Calculated properties

Task: estimate the r2SCAN result for tetragonal NiCu intermetallic (space group I4_1/amd).
Answer: compression modulus 188 GPa

Q: What does r2SCAN give for monoclinic Mo4Ru intermetallic (space group C2/m)?
A: The compression modulus is 276 GPa.

Q: What does r2SCAN give for E-Mg3Cr2Al18?
A: The compression modulus is 88 GPa.

Q: What does r2SCAN give for Ti2ZnC (space group R-3m)?
A: The compression modulus is 132 GPa.

Q: What does r2SCAN give for monoclinic YbCuGa3 intermetallic (space group C2/m)?
A: The compression modulus is 80 GPa.

Task: estimate the r2SCAN result for YNi3 (space group R-3m).
Answer: compression modulus 144 GPa

Task: estimate the r2SCAN result for Y2Ni16Al (space group R3m).
Answer: compression modulus 172 GPa

Task: estimate the r2SCAN result for monoclinic Ho2O2(SO4) (space group C2/c).
Answer: compression modulus 140 GPa

Task: estimate the r2SCAN result for orthorhombic Fe5Zn intermetallic (space group Cmmm).
Answer: compression modulus 160 GPa

Q: What does r²SCAN+rVV10 give for BiRuO5 (space group P1)?
A: The compression modulus is 28 GPa.

Q: What does r2SCAN give for orthorhombic ScRhGa2 intermetallic (space group Cmcm)?
A: The compression modulus is 125 GPa.

Task: estimate the r²SCAN+rVV10 result for GeSbF5 (space group P1).
Answer: compression modulus 17 GPa

Q: What does r2SCAN give for full-Heusler Ru2TiGe?
A: The compression modulus is 250 GPa.

Task: estimate the r²SCAN+rVV10 result for monoclinic yttrium scandium indium selenide YSc2In3Se6 (space group C2/m).
Answer: compression modulus 46 GPa

Task: estimate the r2SCAN result for BaNb(PO4)2 (space group C2/m).
Answer: compression modulus 64 GPa

Task: estimate the r2SCAN result for Aurivillius-phase SrBi4Ti4O15 (space group Cmc2_1).
Answer: compression modulus 88 GPa

Q: What does r²SCAN+rVV10 give for monoclinic niobium palladium selenide Nb2PdSe6 (space group C2/m)?
A: The compression modulus is 42 GPa.

Q: What does r2SCAN give for orthorhombic Mg5In2 intermetallic (space group Ibam)?
A: The compression modulus is 45 GPa.

Q: What does r²SCAN+U give for rhombohedral cobalt tin oxide CoSnO3 (space group R-3)?
A: The compression modulus is 174 GPa.

Q: What does r²SCAN+rVV10 give for monoclinic C16H14CdN2O6 (space group C2/c)?
A: The compression modulus is 21 GPa.

Q: What does r2SCAN give for cubic potassium bismuth oxide K3BiO3 (space group I-43m)?
A: The compression modulus is 29 GPa.

Q: What does r2SCAN give for VCo4Al5 (space group P4/mmm)?
A: The compression modulus is 155 GPa.

Task: estimate the r2SCAN result for MoPd4Cu (space group Pmmm).
Answer: compression modulus 203 GPa

Task: estimate the r2SCAN result for monoclinic Ba2Sr8Mg intermetallic (space group C2/m).
Answer: compression modulus 12 GPa